| formula | symmetry | system | method | remark | result |
|---|---|---|---|---|---|
| trigonal Mg2Cd4S5Te | No. 156 | neutral Cd-on-Te antisite defect, 48-atom supercell | DFT-r2SCAN | doubtful | M_tot per cell 0.189 μ_B; largest atomic spin magnetic moment 0.013 μ_B |
| HfNbTi2O8 | Cmm2 | neutral Ti vacancy (site 2 of 2), 24-atom cell | vdW-DF-C09 | doubtful | DOS near EF (about ±0.4 eV) 0.365 states/eV per atom |
| orthorhombic NbTaO5 | No. 31 | (100) facet, 3.8 Å thick | DFT-PBE | - | conduction band minimum below the vacuum level 3.84 eV |
| monoclinic WNbSi4 | No. 12 | - | DFT-PBE | - | formation energy -0.41 eV/atom |
| monoclinic Cd3S2Se | No. 12 | - | PET-MAD-S 1.6 (machine-learned potential) | - | formation energy -0.72 eV/atom |
| rhombohedral GeBi2Te4 | No. 166 | 2D sheet, thickness of 2 layers | DFT (LDA) | - | cleaving energy 0.28 J/m^2 |
| tetragonal Ga2CoRu | No. 123 | (110) facet, 4.1 Å thick | DFT-PBE | doubtful: it includes the strain energy of another functional's geometry | surface energy σ 1.59 J/m^2 |
| brizziite (sodium metaantimonate) | - | (10-11) facet, 9.0 Å thick | DFT-PBE | - | IP 6.25 eV |
| trigonal ZrHfS2Se2 | No. 156 | In-for-Hf substitution, 11.1% In doping, +2.4% biaxial strain in the (0001) plane | PBE+D3(BJ) | - | cell parameter a 3.759 Å; cell length c 11.66 Å; ⟨dNN⟩ (dopant site, 6-fold coordination) 2.720 Å; relative change in mean atomic volume -0.305 % |
| tetragonal NbTiZrN3 | No. 107 | vanadium-for-Ti substitution, on 1 of 5 sublattice sites | DFT-PBE | - | DOS near EF (about ±0.4 eV) 0.413 states/eV per atom |
| CsKSBr3I3 | R3m | - | PBE+D3(BJ) | - | calculated band gap 0.70 eV |
| rhombohedral Sc2Li2TeSe3 | No. 160 | - | PET-OMat-S+D3(BJ) (machine-learned potential) | - | mean atomic volume 26.7 A^3/atom |
| rhombohedral Li2HCl | No. 166 | (10-10) facet, 3.8 Å thick | DFT-r2SCAN | - | conduction band minimum below the vacuum level 2.00 eV |
| monoclinic CuAuCs2O2 | No. 12 | (010) facet, 8.7 Å thick | r2SCANh | - | IP 2.87 eV |
| hexagonal In2Ca | No. 194 | - | DFT-PBEsol | - | DOS near EF (about ±0.2 eV) 0.169 states/eV per atom |
| orthorhombic SnPbCs2Br3Cl3 | No. 65 | - | PET-OMAD-S (machine-learned potential) | - | ω_max(Γ) of the simulation cell 235.9 1/cm |